Calculated properties

Formula & Symmetry & Case & Theory & Remark & Result \\
\hline
ZnO (zinc oxide) & - & Re-for-Zn substitution, ground-state configuration in each charge state & HSE06 & not checked against measurements & trace of the relaxation volume tensor for q = +2, E$_F$ at the VBM 12.2 Å³; V$_{rel}$ (q = +2, E$_F$ = CBM) 17.4 Å³; ∂E^f/∂ε$_{biax}$, (001) plane, tensile ε > 0, q = +2, E$_F$ = VBM -205 meV/%; dE_f/dε for uniaxial stress ∥ [100] (ε > 0 in tension, q = +2, E$_F$ = E$_{VBM}$, min. over orientations) -82 meV/%; maximum strain derivative of the defect formation energy over orientations, uniaxial tension along [100], charge state +2, Fermi level at the VBM -9 meV/% \\
Si (silicon) & - & complex formed by a substitutional Pt dopant and a substitutional Zn dopant, charge -1, spin 1/2, about Cs symmetry, nucleus: Si with 4 Si at 2.35 to 2.36 Å, 3.92 Å from the atom with the most spin, mean of 2 alike & r2SCAN on HSE06 geometries & sensitive to the k-mesh & Voronoi atomic spin population ρ 0.033 electrons \\
As DB (AsGaIn back-bonded) near Al$_2$O$_3$/In$_{0.5}$Ga$_{0.5}$As(001) with As termination & - & 1.4 Å into the In0.5Ga0.5As from interface 2, the lower As-terminated (001) face of In0.5Ga0.5As against Al2O3, total charge 0, reaction: As• + HF → As-F + H & HISS & one path at one site in one model; the dangling bond's spin starts on another atom; not checked against measurements & reaction energy for infinitely separated reactants and products 1.98 eV \\
AlSb (aluminum antimonide) & - & Na-for-Al substitution, charge state -2, free-carrier scattering neglected, defect concentration 1 × 10²⁰ cm⁻³ & PBEsol (partly with r2SCAN force constants) + T-matrix and Boltzmann transport & the same calculation in r2SCAN missed its lab check on dopants that give free carriers; the defect's scattering is probably a little low; rough, as an atom is too loosely held to be harmonic & avg. phonon-defect relaxation rate 1/τ$_{def}$ (f = 0.5 THz) 1.2 ns⁻¹; avg. phonon-defect relaxation rate 1/τ$_{def}$ (f = 1 THz) 51 ns⁻¹; avg. phonon-defect relaxation rate 1/τ$_{def}$ (f = 1.5 THz) 110 ns⁻¹; avg. phonon-defect relaxation rate 1/τ$_{def}$ (f = 2 THz) 77 ns⁻¹; avg. phonon-defect relaxation rate 1/τ$_{def}$ (f = 3 THz) 83 ns⁻¹ \\
C-type yttrium oxide & - & Sb-for-Y substitution, charge -3, spin 1/2, on the Y site with 6 O at a mean 2.28 Å, about C2 symmetry, nucleus: Y with 6 O at 2.19 to 2.35 Å, 5.85 Å from the atom with the most spin, mean of 2 alike & HSE06 & this charge is never the stable one; the isotropic part lacks core polarization & smallest-magnitude principal component of A(⁸⁹Y) -3.82 MHz; ⁸⁹Y hyperfine A-tensor eigenvalue of second-largest magnitude -3.88 MHz; ⁸⁹Y principal hyperfine coupling constant (largest in magnitude) -4.46 MHz \\
m-hafnium oxide & - & complex formed by a S-for-O substitution and a Sr-for-Hf substitution, ground-state configuration in each charge state & DD-r2SCAN & not checked against measurements & relaxation volume in charge state 0 14.5 Å³; slope of the defect formation energy versus biaxial strain in the (001) plane (tensile positive) for charge state 0 -405 meV/%; ∂E$_{form}$/∂ε for [100] uniaxial loading with free lateral relaxation, tensile strain positive, charge 0 -127 meV/% \\
m-zirconia & - & Ni-for-Zr substitution, charge +2, spin 1, about C1 symmetry, nucleus: Zr with 7 O at 2.03 to 2.38 Å, 2.38 Å from the atom with the most spin & DD-PBE0 on HSE06 geometries & not checked against measurements; a lower, rearranged state exists & quadrupolar coupling constant of ⁹¹Zr -49.8 MHz \\
gaseous PtOBr2 & - & name: dibromooxoplatinum & G0W0@ωB97X-D3(BJ)//ωB97X-D3(BJ) & not checked against measurements; a ground state's spin is unsure & BE of occupied level 19 (levels counted from the highest, degeneracies grouped) 15.0 eV; BE of occupied level 20 (levels counted from the highest, degeneracies grouped) 16.0 eV; BE of occupied level 21 (levels counted from the highest, degeneracies grouped) 16.5 eV; BE of occupied level 22 (levels counted from the highest, degeneracies grouped) 16.7 eV; BE of occupied level 23 (levels counted from the highest, degeneracies grouped) 16.9 eV; BE of occupied level 24 (levels counted from the highest, degeneracies grouped) 24.4 eV \\
an As dangling bond (backed by two Ga and one As) with O in place of the As near the interface of Al2O3 on As-terminated GaAs(001) & - & 1.2 Å into the GaAs from interface 2, the lower As-terminated (001) face of GaAs against Al2O3 & HISS & one site in one model; the defect moves or rebonds away from this site; a nearby site is lower; a lower state of another sort isn't counted; includes a wider rearrangement of the stack; the same calculation in HSE06 missed its lab check & +1/0 CTL relative to the GaAs VBM 0.19 eV \\
Si$_2$CN$_4$ (silicon carbodiimide nitride) & Aea2 & Cr-for-Si substitution & r2SCAN with HSE06 band edges & less sure for a partly filled d or f shell; a charge may not be stable; the carriers may be the host's own; the host's gap may be too narrow; this method missed its lab check & (2+/1+) level relative to the valence band maximum 0.14 eV; (2+/1+) level's depth below the conduction band minimum 5.63 eV \\
Al on Si's site near the interface of pseudomorphic Si0.75Ge0.25 on Si(001) & - & 2.0 Å on the Si side of interface 1, site bonded to 4 Si atoms & HISS & one site in one model; shallow levels aren't counted & charge state with the lowest formation energy at every Fermi level in the Si$_{0.75}$Ge$_{0.25}$ gap -1 e \\
the reactant complex of the gas-phase protolysis RhF6 + (CH3)2NNH2 → Rh(CH3N(CH3)NH)F5 + HF & - & quartet & PBE0-D3(BJ)//ωB97X-D3(BJ) & not checked against measurements & ΔH(298 K) relative to separated reactants -326.9 kJ mol⁻¹ \\